Computed values

AlMgRh<sub>4</sub>Sc<sub>2</sub> in P4/mmm | DFT-r2SCAN | Mg-site V<sub>zz</sub>: 0.09 ×10²¹ V/m² | Mg-site field-gradient asymmetry parameter: 0.00 | unsigned quadrupole coupling constant (QCC) of Mg: 0.431 MHz | highest zero-field quadrupole resonance frequency of the Mg nuclei: 0.129 MHz | Rh-site V<sub>zz</sub>: -1.11 ×10²¹ V/m² | Rh-site field-gradient asymmetry parameter: 0.87
Cs<sub>3</sub>O<sub>4</sub>Pt<sub>2</sub> in Cmcm | DFT-HSE06 | maximum absolute local magnetic moment on Pt (atomic-sphere integration): 0.30 μ_B | maximum absolute local magnetic moment on O (atomic-sphere integration): 0.10 μ_B
C<sub>11</sub>H<sub>19</sub>NO<sub>8</sub> in P2<sub>1</sub> | r2SCAN+rVV10 | mean atoms-in-molecules (AIM) charge on C: 0.64 e | mean atoms-in-molecules (AIM) charge on H: 0.20 e | mean atoms-in-molecules (AIM) charge on O: -1.22 e | mean atoms-in-molecules (AIM) charge on N: -1.04 e
HfTe in Pnma | DFT-r2SCAN | Hf 5d projected DOS at the Fermi level (states/eV per Hf atom): 0.55 | Te 5s projected DOS at the Fermi level (states/eV per Te atom): 0.012 | Te 5p projected DOS at the Fermi level (states/eV per Te atom): 0.045
CrCsCuF<sub>6</sub> in Imma | r2SCAN+U | cell volume per atom: 15.3 A^3/atom
FLa<sub>2</sub>NTe in I-4m2 | r2SCAN shifted to the HSE06 gap | refractive index extrapolated to infinite wavelength: 2.59 | ε<sub>inf</sub>: 6.72 | index of refraction at 589 nm: 2.82 | long-wavelength birefringence: 0.107 | Δn(589 nm): 0.174 | Abbe number (ν<sub>d</sub>): 7.5
AuNi<sub>2</sub>Sc<sub>6</sub> in Immm | DFT-r2SCAN | ε″ (interband, 0.5 eV): 64 | ε″ (interband, 0.75 eV): 41 | ε″ (interband, 1 eV): 34 | ε″ (interband, 1.25 eV): 31 | ε″ (interband, 1.5 eV): 28 | ε″ (interband, 2 eV): 17
Cu<sub>2</sub>LaSbSn in P4/nmm | DFT-r2SCAN | reflectance (λ = 450 nm): 51 % | reflectance (λ = 550 nm): 53 % | reflectance (λ = 633 nm): 52 % | reflectance (λ = 650 nm): 52 %
Ni2Cu in Immm | DFT-r2SCAN | DOS at E<sub>F</sub>: 1.15 per eV per atom
CaNiY in C2/m | DFT-r2SCAN | total magnetic moment per atom: 0.08 μB/atom
MnO<sub>6</sub>Sc<sub>2</sub>V in P1 | r2SCAN+U shifted to the HSE06 gap | computed blueshift of the absorption onset from the bandgap: 0.11 eV | direct absorption onset at α = 10 μm⁻¹: 2.59 eV | direct contribution to the absorption coefficient at 589 nm: 0.00 per μm | limiting efficiency of a 0.5-micrometre-thick solar cell based on the direct absorption spectrum: 10.8 %
H<sub>4</sub>PtTl in C2/c | DFT-r2SCAN | DOS at E<sub>F</sub>: 0.043 per eV per atom
AuBa<sub>2</sub>Sr<sub>6</sub> in Fm-3m | DFT-r2SCAN | Ba-site V<sub>zz</sub>: 0.00 ×10²¹ V/m² | Au-site V<sub>zz</sub>: 0.00 ×10²¹ V/m²
Ag<sub>2</sub>La<sub>8</sub>Sn in C2/m | DFT-r2SCAN | second-order elastic constant C<sub>11</sub>: 54.3 GPa | second-order elastic constant C<sub>12</sub>: 27.0 GPa | second-order elastic constant C<sub>13</sub>: 33.4 GPa | second-order elastic constant C<sub>22</sub>: 50.4 GPa | second-order elastic constant C<sub>23</sub>: 26.9 GPa | second-order elastic constant C<sub>33</sub>: 66.6 GPa
Cu<sub>2</sub>F<sub>8</sub>NaYb in I422 | r2SCAN+U | energy above the hull (EAH): 0.0 meV per atom | ρ: 5.48 g/cm³ | formation enthalpy with spin-orbit coupling: -2.860 eV atom⁻¹
Fe<sub>6</sub>La<sub>12</sub>Sn in Im-3 | DFT-r2SCAN | ΔE<sub>f</sub>: 0.04 eV atom⁻¹
C<sub>13</sub>H<sub>8</sub>BrNO<sub>3</sub>S in P-1 | r2SCAN+rVV10 shifted to the HSE06 gap | computed blueshift of the absorption onset from the bandgap: 0.03 eV | direct absorption onset at α = 10 μm⁻¹: 2.69 eV | direct contribution to the absorption coefficient at 589 nm: 0.00 per μm | limiting efficiency of a 0.5-micrometre-thick solar cell based on the direct absorption spectrum: 10.2 %
C<sub>12</sub>H<sub>8</sub>N<sub>2</sub>O<sub>4</sub>S<sub>3</sub> in P2<sub>1</sub>2<sub>1</sub>2 | r2SCAN+rVV10 | energy above the hull (EAH): 447 meV per atom | energy of cohesion: 4.91 eV atom⁻¹ | ρ: 1.75 g/cm³
K8(H6TeO6)(P8O24)·2H2O in P-1 | DFT-r2SCAN | mean atoms-in-molecules (AIM) basin volume for K: 20.1 Å3 | mean atoms-in-molecules (AIM) basin volume for H: 1.8 Å3 | mean atoms-in-molecules (AIM) basin volume for P: 3.0 Å3 | mean atoms-in-molecules (AIM) basin volume for Te: 8.5 Å3 | mean atoms-in-molecules (AIM) basin volume for O: 17.6 Å3
CH<sub>4</sub>N<sub>8</sub>O<sub>4</sub> in Pc | r2SCAN+rVV10 | ΔE<sub>f</sub>: -0.07 eV atom⁻¹
Y3As2S in Immm | DFT-r2SCAN | mean atoms-in-molecules (AIM) charge on Y: 1.81 e | mean atoms-in-molecules (AIM) charge on As: -1.92 e | mean atoms-in-molecules (AIM) charge on S: -1.58 e
Au<sub>4</sub>InP<sub>10</sub> in R3m | DFT-r2SCAN | DOS at E<sub>F</sub>: 0.32 per eV per atom
Ru<sub>4</sub>Ta<sub>3</sub>Zr in Pmmm | DFT-r2SCAN | 400–700 nm absorption cross section per volume of a sphere in water in the small-particle limit: 8.3 μm²/μm³ | 700–1350 nm absorption cross section per volume of a sphere in water in the small-particle limit: 6.3 μm²/μm³
Ti2NbGe2 in P4/mbm | DFT-r2SCAN | reflectance (λ = 450 nm): 48 % | reflectance (λ = 550 nm): 49 % | reflectance (λ = 633 nm): 50 % | reflectance (λ = 650 nm): 50 %
AlHfScZr in Pmmm | DFT-r2SCAN | NN Hf–Al separation: 3.08 Å | NN Sc–Zr separation: 3.08 Å
Nb<sub>2</sub>RhW in P4/mmm | DFT-r2SCAN | compression modulus: 236 GPa
C<sub>28</sub>H<sub>24</sub>HgN<sub>2</sub>O<sub>2</sub>S<sub>2</sub> in P-1 | r2SCAN+rVV10 | NN N–H separation: 1.02 Å | NN H–C separation: 1.08 Å | NN C–O separation: 1.24 Å | smallest carbon–carbon separation d<sub>min</sub>: 1.39 Å | NN C–S separation: 1.77 Å | NN Hg–S separation: 2.36 Å
C<sub>18</sub>H<sub>24</sub>MgN<sub>2</sub>O<sub>10</sub> in P-1 | r2SCAN+rVV10 | cell volume per atom: 9.2 A^3/atom
NaYAt4 in P2/m | r2SCAN+rVV10 | electron effective mass m* (in-plane): 0.60 m_0 | density of states effective mass for electrons: 3.3 m_0 | effective density of states in the conduction band at 300 K: 1.5e+20 cm⁻³ | energy offset of the second conduction band from the first: 1.05 eV | effective mass of a hole (m*<sub>h</sub>): 1.1 m_0 | effective hole mass in the layer plane: 0.91 m_0
AmBrF in P4/nmm | DFT-r2SCAN | electron effective mass m*: 0.32 m_0
C10H22N4O10 in C2 | r2SCAN+rVV10 shifted to the HSE06 gap | direct absorption onset at α = 1 μm⁻¹: 4.50 eV | computed blueshift of the absorption onset from the bandgap: 0.06 eV | direct absorption onset at α = 10 μm⁻¹: 4.51 eV | direct contribution to the absorption coefficient at 589 nm: 0.00 per μm | limiting efficiency of a 0.5-micrometre-thick solar cell based on the direct absorption spectrum: 0.0 %
tetragonal perovskite strontium chromite | r2SCAN+U | Sr-site V<sub>zz</sub>: 1.96 ×10²¹ V/m² | Sr-site field-gradient asymmetry parameter: 0.00 | unsigned quadrupole coupling constant (QCC) of Sr: 14.5 MHz | highest zero-field quadrupole resonance frequency of the Sr nuclei: 2.41 MHz | Cr-site V<sub>zz</sub>: -3.24 ×10²¹ V/m² | Cr-site field-gradient asymmetry parameter: 0.00